{"formula": "ordered BaIn0.5Ga2Al1.5", "sg": "P-4m2", "xc": "r²SCAN", "unscreened Drude ħω_p [eV]": 4.24, "lowest principal unscreened plasma frequency [eV]": 2.29, "ħω of the lowest plasmon [eV]": 11.77, "solar energy absorption of an opaque layer [%]": 39, "light transmittance τv of a 10 nm layer [%]": 14, "width of the hyperbolic frequency range [eV]": 0.00}
{"formula": "Ce2PuO4Te", "sg": "P4/mmm", "xc": "r2SCAN+U", "unscreened Drude ħω_p [eV]": 0.39, "ħω of the lowest plasmon [eV]": 0.57, "optical transparency window width ΔE above the plasmon [eV]": 1.54, "solar energy absorption of an opaque layer [%]": 78, "light transmittance τv of a 10 nm layer [%]": 72, "mean interband ε″ (800–2500 nm)": 0.35}
{"formula": "AuFe2NNi", "sg": "P4/mmm", "xc": "r²SCAN", "unscreened Drude ħω_p [eV]": 2.33, "ħω of the lowest plasmon [eV]": 10.48, "solar energy absorption of an opaque layer [%]": 48, "light transmittance τv of a 10 nm layer [%]": 24, "mean interband ε″ (800–2500 nm)": 32}
{"formula": "Cu5Zn2Si", "sg": "I4/mmm", "xc": "r²SCAN", "unscreened Drude ħω_p [eV]": 8.07, "lowest principal unscreened plasma frequency [eV]": 8.01, "negative of the ratio of the real to the imaginary part of the permittivity at 633 nm": 0.73, "solar energy absorption of an opaque layer [%]": 25, "light transmittance τv of a 10 nm layer [%]": 30, "mean interband ε″ (800–2500 nm)": 17}